When cyclo[C(C)CCHCHCH](ads) on Ru(0001) is calculated with r2SCAN+rVV10//rev-vdW-DF2 (remark: the same calculation in rev-vdW-DF2 missed its lab check), the formation energy (reference species: CH4(g), H2(g)) is 6.76 eV. We ran optB88-vdW//rev-vdW-DF2 on AlH(CH3)(ads) on RhAl(110) with Al/Rh termination (remark: the same calculation in rev-vdW-DF2 missed its lab check; a bond is so stretched that an adsorbate may be little more than its pieces) and found that its formation energy referenced to solid aluminum and CH4 gas is -1.40 eV. We ran optB88-vdW//rev-vdW-DF2 on CuO(iPr-amd) adsorbed on Cu(111) (iPr-amd: N,N'-diisopropylacetamidinate) (remark: the same calculation in rev-vdW-DF2 missed its lab check) and found that its formation energy w.r.t. Cu(s) + CH4(g) + NH3(g) + H2O(g) + H2(g) is 6.46 eV. We ran DFT-HSE06 on molecular O2 at an interstitial site in a-In-Ga-O (In:Ga atomic ratio 2:1) (at a site beside a void where it rests at charge 0 as a triplet O2 molecule, with O bonded to no metal, and O bonded to no metal, Fermi level at the conduction band minimum, against O2 gas) (remark: a learned potential made the glass; not checked against measurements, and a related check on crystals missed; without dispersion; one site in one model) and found that its E^f (q = 0) is 1.24 eV and its E^f (q = -1) is 1.16 eV. We ran r2SCAN+rVV10//rev-vdW-DF2 on CH3CNHCH2 adsorbed on Ni-terminated δ-Ni2Si(100) (axes b < a < c) (remark: the same calculation in rev-vdW-DF2 missed its lab check) and found that its formation energy taking CH4(g), NH3(g) and H2(g) as reference states is 2.94 eV. We ran RPBE//rev-vdW-DF2 on cyclo[CH(O)CHCHCHCHCH](ads) on Ir(211) (remark: the same calculation in rev-vdW-DF2 missed its lab check) and found that its formation energy taking H2O(g), CH4(g) and H2(g) as reference states is 7.08 eV. When CH3CO adsorbed on Rh(111) precovered with 6.0 CH3C per nm² (1.01 nm² cell) is calculated with r2SCAN+rVV10//rev-vdW-DF2 (remark: the same calculation in rev-vdW-DF2 missed its lab check on clean surfaces; the slab's lower magnetic state isn't used), the formation energy taking CH4(g), H2O(g) and H2(g) as reference states is 1.77 eV and the ΔΔE_ads vs. clean surface (positive = weaker binding) is 0.24 eV. When Al(C2H5)Cl(ads) on Al3Sc(111) with Al/Sc termination is calculated with RPBE//rev-vdW-DF2 (remark: the same calculation in rev-vdW-DF2 missed its lab check), the E_form using solid Al and CH4, HCl and H2 gases as references is -0.16 eV.